Calculated properties

When monoclinic Mo1 Nb1 S6 V1 (Cm) is calculated with r²SCAN+D3(BJ) (remark: without LO-TO splitting), the highest optical phonon frequency at Γ is 425 cm-1.